crystal	space group	functional	result
Sc3Ni2CuAl3	P-62m	r2SCAN	lowest plasmon 14.46 eV; width of hyperbolic range 0.00 eV
Pt2MnSi	Cmcm	r2SCAN	lowest plasmon 16.56 eV; width of hyperbolic range 0.00 eV
Fe12As5	R32	r2SCAN	lowest plasmon 19.93 eV
tetragonal ZnRu5Si4	No. 123	r2SCAN	lowest plasmon 23.66 eV; width of hyperbolic range 0.00 eV
tetragonal Co3Fe2Mn	No. 123	r2SCAN	lowest plasmon 7.20 eV
Hf6Pd7Al16	Fm-3m	r2SCAN	lowest plasmon 17.35 eV
monoclinic InZr4N	No. 10	r2SCAN	lowest plasmon 14.74 eV
tetragonal MgCa2	No. 139	r2SCAN	lowest plasmon 4.60 eV; width of clear window above plasmon 0.00 eV
hexagonal InPdHo	No. 189	r2SCAN	lowest plasmon 12.28 eV; width of hyperbolic range 0.00 eV
CaZn2	Imma	r2SCAN	lowest plasmon 11.38 eV; width of hyperbolic range 0.00 eV
C14 Laves phase Ag2K	-	r2SCAN	lowest plasmon 3.99 eV; width of clear window above plasmon 0.00 eV
monoclinic ZnPt4Pd3	No. 12	r2SCAN	lowest plasmon 23.73 eV
orthorhombic NbTa11	No. 65	r2SCAN	lowest plasmon 20.21 eV
B20 RhGe	P213	r2SCAN	lowest plasmon 20.00 eV
orthorhombic ordered Cu3Ga0.5Al0.5	No. 25	r2SCAN	lowest plasmon 13.84 eV
orthorhombic PtIrGe2	No. 26	r2SCAN	lowest plasmon 19.43 eV; width of hyperbolic range 0.15 eV
hexagonal SnRhSc	No. 189	r2SCAN	lowest plasmon 11.10 eV; width of hyperbolic range 0.25 eV
orthorhombic Ga4LaSr2	No. 71	r2SCAN	lowest plasmon 11.40 eV; width of hyperbolic range 0.18 eV
tetragonal Al5PdIr4	No. 123	r2SCAN	lowest plasmon 20.94 eV
hexagonal ZnPdNd	No. 189	r2SCAN	lowest plasmon 12.24 eV
orthorhombic SnPt4Sb3	No. 25	r2SCAN	lowest plasmon 15.80 eV
TbRu3B2	P6/mmm	r2SCAN	lowest plasmon 16.88 eV; width of hyperbolic range 0.00 eV
alpha-AlTi3C2	-	r2SCAN	lowest plasmon 12.75 eV; width of hyperbolic range 0.00 eV
FrPdPo	C2/m	r²SCAN+rVV10	lowest plasmon 15.12 eV; width of hyperbolic range 0.71 eV
VCoSb	F-43m	r2SCAN	lowest plasmon 17.48 eV
orthorhombic AuAgSr2	No. 38	r2SCAN	lowest plasmon 7.46 eV
tetragonal Ru2YSiP	No. 107	r2SCAN	lowest plasmon 18.99 eV; width of hyperbolic range 0.00 eV
tetragonal ZnRu2Sc3	No. 123	r2SCAN	lowest plasmon 12.35 eV; width of hyperbolic range 0.00 eV
hexagonal ReNbSi	No. 189	r2SCAN	lowest plasmon 22.25 eV; width of hyperbolic range 0.00 eV
tetragonal RhZrHf	No. 107	r2SCAN	lowest plasmon 9.51 eV; width of hyperbolic range 0.00 eV
tetragonal Rh4TbB4	No. 137	r2SCAN	lowest plasmon 17.79 eV
tetragonal Ni2ScSb2	No. 129	r2SCAN	lowest plasmon 16.22 eV